First-principles data

CsCd4SnSb2 in P4/mmm
functional: DFT (PBEsol)
density: 6.50 g/cm³
states at Fermi level: 0.20 per eV per atom